We ran ωB97X-D3(BJ) on the transition state (TS) of the gas-phase silylation Zr(N(CH3)2)4 + Si2H6 → Zr(N(CH3)2)3(SiH3) + SiH3N(CH3)2 (on the singlet surface) and found that its breaking zirconium–nitrogen bond distance is 2.32 Å, its breaking-bond Zr-N MBO is 0.35, its length of the Si-Si bond being cleaved is 2.57 Å, its Mayer BO (Si-Si, breaking) is 0.62, its length of the developing zirconium–silicon bond is 2.90 Å and its MBO of the forming Zr–Si bond is 0.42.